Computed values

Calculations on the reaction O-H* + MoCl5 → O-MoCl4* + HCl at a full inhibitor layer of acetylacetone (enol) (bound by Hacac + OH* → C5H7O2* + H2O; 3.3 per nm²) on amorphous HfO2 surface bearing 6.7 OH groups per nm² (1.19 nm² cell, gas at 10 Pa) with transition-state theory on rev-vdW-DF2//r²SCAN+rVV10 (remark: not checked against measurements; a product has no bond to the surface, and might desorb; a surface atom is drawn up, over an unknown barrier; from a constrained structure, not a true saddle; one patch of a glass that a learned potential made; with estimated vibrations) yield a log10 of the rate constant of the reverse reaction in s⁻¹ at 400 °C of 3.4.
Calculations on the reaction O-H* + SiH2I2 → O-SiH2I* + HI at a full inhibitor layer of (dimethylamino)trimethylsilane (bound by SiMe3(NMe2) + H* → SiC3H9* + C2H7N; 2.8 per nm²) on amorphous SiO2 surface bearing 4.1 OH groups per nm² (1.45 nm² cell, gas at 10 Pa) with transition-state theory on HSE06-D3(BJ)//r²SCAN+rVV10 (remark: not checked against measurements; one patch of a glass that a learned potential made; the slab has a lower form; with estimated vibrations) yield an activation energy of the reaction from the adsorbed state, from the local Arrhenius slope at 400 °C of 1.52 eV, a base-10 logarithm of the unimolecular rate constant from the adsorbed state in s⁻¹ at 400 °C of 0.7, a log10 of the rate constant of the reverse reaction in s⁻¹ at 400 °C of 0.3 and a log10 of the fraction of impinging molecules that react at 400 °C of -12.8.
With transition-state theory on r²SCAN+rVV10, we obtain for the reaction Ru(tmm)(CO)3 → Ru(tmm)(CO)2* + CO* (Ru(tmm)(CO)3 = tricarbonyl(trimethylenemethane)ruthenium) at a full inhibitor layer of phenylphosphonic acid (bound by PhPO3H2 → PC6H6O3* + ½ H2; 4.5 per nm²) on clean TiN(100) surface (1.78 nm² cell, gas at 10 Pa) (remark: not checked against measurements; from a constrained structure, not a true saddle; its electronic state is in doubt; with estimated vibrations) an activation energy of the reaction from the adsorbed state, from the local Arrhenius slope at 250 °C of 4.15 eV, a lg(A/s⁻¹) for the forward reaction of the adsorbed reactant, T = 250 °C of 11.3 and a base-10 logarithm of the unimolecular rate constant from the adsorbed state in s⁻¹ at 250 °C of -28.7.
With r²SCAN+rVV10, we obtain for MoO2Cl2 adsorbed on a full inhibitor layer of aniline (bound by aniline → C6H6N* + ½ H2; 3.7 per nm²) on bare Cu(110) (1.08 nm² cell) (remark: it binds more strongly between the inhibitors) a nearest-neighbor distance from the molecule's O to inhibitor H of 2.28 Å, a height of the precursor's Mo relative to the undisturbed layer's topmost non-H atom of 0.3 Å and a net Bader charge of the adsorbed molecule of -0.34 e.